Compound & System & Method & Remark & Result \\
\hline
elementary step CH3C(O)NCH2* + O* → CH3C(O)NCH* + OH* on Cu(111) & - & harmonic transition-state theory on r2SCAN+rVV10//rev-vdW-DF2 & the same calculation in rev-vdW-DF2 missed its lab check on barriers & log10 k_fwd (s⁻¹ per site, unit coverages) at 200 °C 3.1; log10 k_fwd (s⁻¹ per site, unit coverages) at 300 °C 4.9; log10 k_fwd (s⁻¹ per site, unit coverages) at 400 °C 6.2; log10 of the reverse reaction rate per site in s⁻¹ at unit coverages and 300 °C 5.4 \\
MoOBr3* → MoOBr2* + Br* on the Mo/N-terminated β-Mo2N(001) surface & - & harmonic transition-state theory on RPBE//rev-vdW-DF2 & - & log10 of the forward rate constant in s⁻¹ at 200 °C 10.3; log10 of the forward rate constant in s⁻¹ at 300 °C 10.8; log10 of the forward rate constant in s⁻¹ at 400 °C 11.1; log10 of the reverse reaction rate per site in s⁻¹ at unit coverages and 300 °C 11.0 \\
RuH(PF3)_ads → RuH_ads + PF3_ads step on the Ru/Si-terminated surface of CsCl-type RuSi(110) & - & harmonic transition-state theory on optB88-vdW//rev-vdW-DF2 & the same calculation in rev-vdW-DF2 missed its lab check on barriers & log10 of the forward rate constant in s⁻¹ at 200 °C 1.0; log10 of the forward rate constant in s⁻¹ at 300 °C 3.0; log10 of the forward rate constant in s⁻¹ at 400 °C 4.4; log10 of the reverse reaction rate per site in s⁻¹ at unit coverages and 300 °C 6.1 \\
reaction Al(acac)(CH3)2* → Al(CH3)2* + acac* on Rh(211) & acac: acetylacetonate & harmonic transition-state theory on r2SCAN+rVV10//rev-vdW-DF2 & the same calculation in rev-vdW-DF2 missed its lab check on barriers; only an estimate, as no saddle converged; the slab's lower magnetic state isn't used & log10 of the forward rate constant in s⁻¹ at 200 °C 4.5; log10 of the forward rate constant in s⁻¹ at 300 °C 5.8; log10 of the forward rate constant in s⁻¹ at 400 °C 6.7; log10 of the reverse reaction rate per site in s⁻¹ at unit coverages and 300 °C 4.2; log10 of the fraction of gas-phase collisions with the surface that lead to reaction at 300 °C 0.0 \\
the reaction HCHO* → CH2* + O* on Mo(110) & - & harmonic transition-state theory on RPBE//rev-vdW-DF2 & - & log10 of the forward rate constant in s⁻¹ at 200 °C 9.1; log10 of the forward rate constant in s⁻¹ at 300 °C 9.9; log10 of the forward rate constant in s⁻¹ at 400 °C 10.4; log10 of the reverse reaction rate per site in s⁻¹ at unit coverages and 300 °C -4.8; log10 of the fraction of gas-phase collisions with the surface that lead to reaction at 300 °C 0.0 \\
reaction Ru(acac)2(CO)2* → Ru(CH3C(O)CHC(CH2)O)(acac)(CO)2* + H* on Ru(0001) & acac: acetylacetonate & harmonic transition-state theory on RPBE//rev-vdW-DF2 & the reactant is unbound in this method, so this means little & log10 of the forward rate constant in s⁻¹ at 200 °C 13.0; log10 of the forward rate constant in s⁻¹ at 300 °C 13.0; log10 of the forward rate constant in s⁻¹ at 400 °C 13.1 \\
elementary step CH2CCCHCHC* + O* → CHCCCHCHC* + OH* on Ir(211) & - & harmonic transition-state theory on rev-vdW-DF2 & this method missed its lab check on barriers & log10 k_fwd (s⁻¹ per site, unit coverages) at 200 °C -5.7; log10 k_fwd (s⁻¹ per site, unit coverages) at 300 °C -2.4; log10 k_fwd (s⁻¹ per site, unit coverages) at 400 °C 0.0; log10 of the reverse reaction rate per site in s⁻¹ at unit coverages and 300 °C -3.1 \\
the reaction cyclo[CCHCHCHCHCH]* → CHCHCHCHCHC* on Ni(111) & - & harmonic transition-state theory on r2SCAN+rVV10//rev-vdW-DF2 & the same calculation in rev-vdW-DF2 missed its lab check on barriers & log10 of the forward rate constant in s⁻¹ at 200 °C 5.7; log10 of the forward rate constant in s⁻¹ at 300 °C 7.0; log10 of the forward rate constant in s⁻¹ at 400 °C 7.9; log10 k_r (s⁻¹) for the reverse reaction at 300 °C 7.3 \\